Calculated properties

Task: estimate the r2SCAN+D3(BJ) result for the (100) facet of Au$_{5}$Ag (space group Cmmm) (12.4 Å thin film).
Answer: work function 4.89 eV

Q: What does DFT (PBEsol) give for the (001) facet of Au$_{8}$InSn$_{2}$ (space group C2/m) (6.4 Å thin film)?
A: The work function is 4.54 eV.

Q: What does rev-vdW-DF2 give for the (010) facet of LaAs$_{2}$ (space group P2$_{1}$/c) (13.7 Å thin film) (remark: doubtful)?
A: The work function is 3.54 eV.

Task: estimate the optB88-vdW result for a thin (010)-oriented layer of Sc$_{3}$Sb$_{2}$Te (slab thickness ca. 12 Å, Miller indices {110} referred to the underlying cubic lattice).
Answer: work function 4.31 eV

Q: What does DFT (r2SCAN) give for the (0001) facet of CoPd (space group R$\bar{3}$m) (8.4 Å thin film)?
A: The work function is 4.87 eV.

Q: What does vdW-DF give for a thin (100)-oriented layer of CaIr$_{2}$GaSi (≈8-Å-thick layer, indices in the ordered crystal's lattice basis)?
A: The work function is 3.90 eV.

Task: estimate the hybrid DFT (HSE06) result for the (101) surface of RuRh2Ga3 (space group P4/mmm) (8.5 Å film).
Answer: work function 4.22 eV

Task: estimate the HSE12 result for the (100) surface of LaNiAs2 (space group P4/nmm) (7.9 Å film).
Answer: work function 3.66 eV

Task: estimate the DFT (PBEsol) result for the (110) surface of MnFe2PdNi2 (space group P4/mmm) (5.5 Å film).
Answer: work function 4.64 eV

Q: What does DFT-LDA give for a thin (001)-oriented layer of ZrGe$_{3}$ (thickness t ≈ 10 Å)?
A: The work function is 4.36 eV.

Task: estimate the DFT (PBEsol) result for the (11-20) surface of ZrAuCu (space group P-6m2) (8.9 Å film).
Answer: work function 4.44 eV

Task: estimate the DFT (r2SCAN) result for the (110) facet of ScV$_{4}$Ru$_{5}$ (space group P4/mmm) (8.5 Å thin film).
Answer: work function 4.50 eV

Task: estimate the DFT (r2SCAN) result for the (100) facet of TaMo$_{2}$B$_{2}$ (space group P4/mbm) (12.1 Å thin film).
Answer: work function 4.44 eV

Task: estimate the DFT-LDA result for the (100) facet of ScZrBi (space group P4/nmm) (10.6 Å thin film).
Answer: work function 3.90 eV

Task: estimate the hybrid DFT (HSE06) result for the (010) facet of Ag$_{3}$SF$_{2}$ (space group Immm) (7.3 Å thin film).
Answer: work function 5.46 eV

Q: What does r2SCAN+SOC give for the (110) surface of TiRuRhZn (space group F-43m) (8.5 Å film)?
A: The work function is 4.52 eV.